DFT results

Cr3Si-type V₃Ge (+3.6% shear strain between [110] and [001]) was studied in r2SCAN, where its mean distance to the closest neighbouring atom equals 2.437 Å, its smallest first-neighbour distance of vanadium equals 2.366 Å and its first-shell V bond distance (max.) equals 2.994 Å.